1. Ac7O8Te2 (space group I4/mmm): r²SCAN+D4 crystal density 7.72 g/cm3, energy above the convex hull of competing phases 115 meV per atom, total density of states (TDOS) at E_F 0.21 per eV per atom
2. MoGaAl (space group No. 141): DFT-r2SCAN elastic shear modulus 111 GPa, E-modulus 271 GPa
3. GaSbO₄ (space group No. 14): the study of doping limits (r²SCAN, against HSE06's band edges) p-type dopability limit above the valence band edge 1.75 eV
4. Zn38PtGeTe40 (space group Pm), (010) surface: DFT-r2SCAN (remark: on the Zn2PtGeTe4 side of (010), nearest to Pt) r2SCAN saddle-point energy for H₂ dissociation 0.14 eV
5. AlCrO₃ (space group No. 148): DFT-r2SCAN E_form -2.85 eV atom⁻¹
6. ScOs₄Si₂ (space group No. 136): DFT-r2SCAN energy above the convex hull of competing phases 53 meV per atom
7. LiZn₄AuSi₄F₃₀ (space group No. 2), (1-20) surface plane: r²SCAN+rVV10 semilocal ionization energy 10.23 eV, semilocal EA 8.87 eV
8. K₂MgTiO₄ (space group No. 82): DFT-HSE06 average volume per atom 16.3 Å³/atom
9. clinopyroxene MgGeO3 (space group C2/c), interstitial H: the study of a defect (r²SCAN, against HSE06's band edges, with one trapped carrier's self-interaction removed) energy of formation of the defect with the Fermi energy at the gap centre, in the growth limit that favours it 0.22 eV
10. Co₅AlB₄ (space group No. 47): DFT-r2SCAN (remark: the magnetic order is undecided) largest site-resolved magnetic moment 1.74 Bohr magnetons, magnetization 0.00 T, abs(P(E_F)) 0.00 %, energy advantage of parallel spin alignment over the best alternative arrangement -1 meV per magnetic atom
11. Co₃NiIr₂ (space group No. 6): DFT-r2SCAN crystal density 14.18 g/cm3, energy above the convex hull of competing phases 23 meV per atom, cohesive energy of the solid 5.50 eV atom⁻¹, total density of states (TDOS) at E_F 0.76 per eV per atom
12. MnRh₂Ga₂Al₂ (space group No. 166): DFT-r2SCAN crystal density 7.28 g/cm3, energy above the convex hull of competing phases 49 meV per atom, cohesive energy of the solid 4.55 eV atom⁻¹, total density of states (TDOS) at E_F 0.27 per eV per atom
13. Tl2Ge2O7 (space group C2/m), (001) surface: DFT-r2SCAN γ_surf 0.71 J/m²
14. Hf₁₂Re₅Os₄Au₅ (space group No. 123): DFT-r2SCAN average volume per atom 17.7 Å³/atom
15. Li₂MgTi₃O₈ (space group No. 212): DFT-PBEsol elastic shear modulus 71 GPa, E-modulus 177 GPa
16. Pd₃Se₂ (space group No. 155): DFT-r2SCAN average volume per atom 18.9 Å³/atom